Formula, Case, Theory, Remark, Result
amorphous In-Ga-Zn oxide (In:Ga:Zn = 2:3:1), "O atom (of a hydroxyl; neighbours Zn at 1.99 Å (which has 5 O), In at 2.12 Å (5 O); H at 0.984 Å; 0.98 Å from the defect) at interstitial H (charge -1; as a hydroxyl; nearest metals Zn at 2.4 Å, Ga at 2.6 Å, In at 2.7 Å, In at 2.8 Å and Ga at 3.0 Å)", r2SCAN, "such values missed their lab check; a learned potential made the glass; it may ionize in a larger cell; metals trap two of the electrons, and in HSE06 such forms are almost never as stable as charge +1", ¹⁷O quadrupole coupling C_Q (eQV_zz/h) -5.12 MHz; quadrupolar asymmetry 0.52
amorphous indium gallium oxide with an atomic In:Ga ratio of 2:1, "O atom (bonded to 3 In; 3.59 Å from the defect) at interstitial H (charge -1; as a hydroxyl; nearest metals In at 2.4 Å, In at 2.5 Å, In at 2.5 Å, In at 2.6 Å and Ga at 3.0 Å)", HSE06 on r2SCAN geometries, "such values missed their lab check; a learned potential made the glass; metals trap two of the electrons, and in HSE06 such forms are almost never as stable as charge +1; includes a lasting rearrangement of the glass; the sign means little, as η is near 1", ¹⁷O quadrupole coupling C_Q (eQV_zz/h) 2.56 MHz
amorphous indium gallium oxide with an atomic In:Ga ratio of 3:1, "O atom (bonded to 3 In and 1 Ga; 4.00 Å from the defect) at interstitial H (charge -1; as H on metal; nearest metals Ga at 1.7 Å, In at 2.3 Å, Ga at 2.9 Å, Ga at 3.2 Å and In at 3.3 Å)", r2SCAN, such values missed their lab check; a learned potential made the glass; usually not the lowest form at this charge, ¹⁷O quadrupole coupling C_Q (eQV_zz/h) -2.56 MHz; quadrupolar asymmetry 0.85
amorphous indium zinc oxide with an atomic In:Zn ratio of 1:3, "O atom (bonded to 2 In and 2 Zn; 3.45 Å from the defect) at an O vacancy with one H 2.5 Å away (charge -1; as H on metal; the missing O was bonded to 1 In and 3 Zn; the metals nearest to the vacant site are Zn at 1.5 Å, Zn at 1.7 Å, In at 2.1 Å, Zn at 2.1 Å and Zn at 3.1 Å)", LAK on r2SCAN geometries, "such values missed their lab check; a learned potential made the glass; it may ionize in a larger cell; metals trap two of the electrons, and in HSE06 such forms are almost never as stable as charge +1", ¹⁷O quadrupole coupling C_Q (eQV_zz/h) 1.46 MHz
amorphous indium gallium oxide with an atomic In:Ga ratio of 1:5, "O atom (bonded to 2 In and 1 Ga; 2.53 Å from the defect) at interstitial H (charge -1; as a hydroxyl; nearest metals Ga at 2.3 Å, Ga at 2.7 Å, Ga at 2.7 Å, Ga at 2.7 Å and In at 2.8 Å)", LAK on r2SCAN geometries, "such values missed their lab check; a learned potential made the glass; metals trap two of the electrons, and in HSE06 such forms are almost never as stable as charge +1; includes a lasting rearrangement of the glass", ¹⁷O quadrupole coupling C_Q (eQV_zz/h) 4.23 MHz
amorphous Ga-Zn oxide (Ga:Zn = 2:1), "O atom (neighbours Ga at 1.85 Å (which has 4 O), Ga at 1.87 Å (3 O), Zn at 1.93 Å (4 O); 2.94 Å from the defect) at an O vacancy holding one H (charge -1; as H on metal; the missing O was bonded to 3 Ga; nearest metals Ga at 1.7 Å, Ga at 1.8 Å, Ga at 2.2 Å, Zn at 2.9 Å and Ga at 3.1 Å)", HSE06 on r2SCAN geometries, such values missed their lab check; a learned potential made the glass; metals trap two of the electrons, ¹⁷O quadrupole coupling C_Q (eQV_zz/h) 5.05 MHz; quadrupolar asymmetry 0.47
amorphous indium zinc oxide with an atomic In:Zn ratio of 2:1, "O atom (bonded to 1 In and 3 Zn; 3.26 Å from the defect) at an O vacancy with one H 3.7 Å away (charge -1; as H on metal; the missing O was bonded to 1 In and 2 Zn; the metals nearest to the vacant site are Zn at 1.7 Å, In at 1.8 Å, Zn at 1.8 Å, Zn at 3.0 Å and In at 3.4 Å)", r2SCAN, "such values missed their lab check; a learned potential made the glass; it may ionize in a larger cell; metals trap two of the electrons, and in HSE06 such forms are almost never as stable as charge +1", ¹⁷O quadrupole coupling C_Q (eQV_zz/h) -2.74 MHz; quadrupolar asymmetry 0.32
amorphous gallium zinc oxide with an atomic Ga:Zn ratio of 5:1, "O atom (bonded to 2 Ga and 2 Zn; 2.80 Å from the defect) at interstitial H (charge -1; as H on metal; nearest metals Ga at 1.6 Å, Zn at 2.2 Å, Zn at 2.8 Å, Ga at 2.9 Å and Ga at 3.0 Å)", HSE06 on r2SCAN geometries, "such values missed their lab check; a learned potential made the glass; usually not the lowest form at this charge; the sign means little, as η is near 1", ¹⁷O quadrupole coupling C_Q (eQV_zz/h) 3.19 MHz